Simulation summary

At the HISS level, N_O in low-density a-InGaZnO$_{4}$ (5.24 g/cm³) (at an O site originally bonded to Ga at 1.80 Å, Ga at 1.87 Å, Zn at 1.95 Å) (remark: a learned potential made the glass; not checked against measurements, and a related check on crystals missed; one site in one model) shows a reaction energy of filling the O vacancy (negative if favourable) (from ½N2, charge 0 when empty and -1 when filled, Fermi level at the conduction band minimum) of -0.23 eV and a reaction energy of filling the O vacancy (negative if favourable) (from ½N2, charge +2 when empty and -1 when filled, Fermi level at the conduction band minimum) of -0.47 eV.

At the HSE06 (relaxed in HSE06) level, the N_O defect in a-In-Ga-Zn-O with a cation ratio of In:Ga:Zn = 3:1:1 (at an O site originally bonded to In at 2.03 Å, In at 2.06 Å, In at 2.09 Å) (remark: a learned potential made the glass; not checked against measurements, and a related check on crystals missed; one site in one model) shows a reaction energy of filling the O vacancy (negative if favourable) (from ½N2, charge 0 when empty and -1 when filled, Fermi level at the conduction band minimum) of 1.51 eV and a reaction energy of filling the O vacancy (negative if favourable) (from ½N2, charge +2 when empty and -1 when filled, Fermi level at the conduction band minimum) of 1.67 eV.

At the DD-PBE0 level, the F dopant at the O site of amorphous In-Ga-O with cation ratio In:Ga = 1:5 (at an O site originally bonded to Ga at 1.82 Å, Ga at 1.85 Å, In at 2.13 Å) (remark: a learned potential made the glass; not checked against measurements; one site in one model) shows a reaction energy of filling the O vacancy (negative if favourable) (from ½F2, charge 0 when empty and +1 when filled, Fermi level at the conduction band minimum) of -3.55 eV and a reaction energy of filling the O vacancy (negative if favourable) (from ½F2, charge +2 when empty and +1 when filled, Fermi level at the conduction band minimum) of -6.39 eV.

According to hybrid DFT (HSE06), the F_O defect in a-In-Ga-Zn-O with a cation ratio of In:Ga:Zn = 3:2:1 (mean over sites) (remark: a learned potential made the glass; not checked against measurements) has a reaction energy of filling the O vacancy (negative if favourable) (from ½F2, charge 0 when empty and +1 when filled, Fermi level at the conduction band minimum) of -4.54 eV and a reaction energy of filling the O vacancy (negative if favourable) (from ½F2, charge +2 when empty and +1 when filled, Fermi level at the conduction band minimum) of -4.39 eV.

At the HSE06 (relaxed in HSE06) level, one F atom replacing one O atom in a-Ga$_{2}$O$_{3}$ (at an O site originally bonded to Ga at 1.83 Å, Ga at 1.93 Å, Ga at 1.95 Å) (remark: a learned potential made the glass; not checked against measurements; one site in one model) shows a reaction energy of filling the O vacancy (negative if favourable) (from ½F2, charge 0 when empty and +1 when filled, Fermi level at the conduction band minimum) of -4.00 eV and a reaction energy of filling the O vacancy (negative if favourable) (from ½F2, charge +2 when empty and +1 when filled, Fermi level at the conduction band minimum) of -5.17 eV.

At the DD-PBE0 level, the F_O defect in a-In-Ga-Zn-O with a cation ratio of In:Ga:Zn = 2:1:1 (at an O site originally bonded to Ga at 1.84 Å, Zn at 1.86 Å, In at 2.14 Å) (remark: a learned potential made the glass; not checked against measurements; one site in one model; includes a lasting rearrangement of the glass) shows a reaction energy of filling the O vacancy (negative if favourable) (from ½F2, charge 0 when empty and +1 when filled, Fermi level at the conduction band minimum) of -4.40 eV and a reaction energy of filling the O vacancy (negative if favourable) (from ½F2, charge +2 when empty and +1 when filled, Fermi level at the conduction band minimum) of -4.65 eV.

At the HISS level, the F_O defect in a-In-Ga-Zn-O with a cation ratio of In:Ga:Zn = 1:1:4 (at an O site originally bonded to Ga at 1.84 Å, Ga at 1.88 Å, Zn at 2.02 Å, Zn at 2.25 Å) (remark: a learned potential made the glass; not checked against measurements; one site in one model; includes a lasting rearrangement of the glass) shows a reaction energy of filling the O vacancy (negative if favourable) (from ½F2, charge 0 when empty and +1 when filled, Fermi level at the conduction band minimum) of -4.57 eV and a reaction energy of filling the O vacancy (negative if favourable) (from ½F2, charge +2 when empty and +1 when filled, Fermi level at the conduction band minimum) of -5.25 eV.

At the DD-PBE0 level, N on O's site in amorphous In-Zn oxide (In:Zn = 5:1) (at an O site originally bonded to Zn at 1.93 Å, In at 2.10 Å, In at 2.14 Å) (remark: a learned potential made the glass; not checked against measurements, and a related check on crystals missed; one site in one model) shows a reaction energy of filling the O vacancy (negative if favourable) (from ½N2, charge 0 when empty and -1 when filled, Fermi level at the conduction band minimum) of 1.02 eV and a reaction energy of filling the O vacancy (negative if favourable) (from ½N2, charge +2 when empty and -1 when filled, Fermi level at the conduction band minimum) of 1.92 eV.

At the DD-PBE0 level, the F dopant at the O site of amorphous In-Ga-O with cation ratio In:Ga = 1:1 (at an O site originally bonded to Ga at 1.83 Å, In at 2.09 Å, In at 2.10 Å) (remark: a learned potential made the glass; not checked against measurements; one site in one model) shows a reaction energy of filling the O vacancy (negative if favourable) (from ½F2, charge 0 when empty and +1 when filled, Fermi level at the conduction band minimum) of -4.14 eV and a reaction energy of filling the O vacancy (negative if favourable) (from ½F2, charge +2 when empty and +1 when filled, Fermi level at the conduction band minimum) of -4.30 eV.

According to hybrid DFT (HSE06), the F_O defect in a-In-Ga-Zn-O with a cation ratio of In:Ga:Zn = 3:1:2 (at an O site originally bonded to Ga at 1.85 Å, Zn at 2.02 Å, Zn at 2.05 Å, In at 2.11 Å) (remark: a learned potential made the glass; not checked against measurements; one site in one model) has a reaction energy of filling the O vacancy (negative if favourable) (from ½F2, charge 0 when empty and +1 when filled, Fermi level at the conduction band minimum) of -3.95 eV and a reaction energy of filling the O vacancy (negative if favourable) (from ½F2, charge +2 when empty and +1 when filled, Fermi level at the conduction band minimum) of -3.35 eV.

According to hybrid DFT (HSE06), the N dopant at the O site of amorphous In-Zn-O with cation ratio In:Zn = 1:2 (at an O site originally bonded to Zn at 1.95 Å, Zn at 2.03 Å, In at 2.12 Å, In at 2.51 Å) (remark: a learned potential made the glass; not checked against measurements, and a related check on crystals missed; one site in one model) has a reaction energy of filling the O vacancy (negative if favourable) (from ½N2, charge 0 when empty and -1 when filled, Fermi level at the conduction band minimum) of 1.24 eV and a reaction energy of filling the O vacancy (negative if favourable) (from ½N2, charge +2 when empty and -1 when filled, Fermi level at the conduction band minimum) of 1.57 eV.

According to HISS, the F_O defect in a-In-Ga-Zn-O with a cation ratio of In:Ga:Zn = 4:1:1 (at an O site originally bonded to In at 2.07 Å, In at 2.10 Å, In at 2.23 Å) (remark: a learned potential made the glass; not checked against measurements; one site in one model) has a reaction energy of filling the O vacancy (negative if favourable) (from ½F2, charge 0 when empty and +1 when filled, Fermi level at the conduction band minimum) of -4.88 eV and a reaction energy of filling the O vacancy (negative if favourable) (from ½F2, charge +2 when empty and +1 when filled, Fermi level at the conduction band minimum) of -4.96 eV.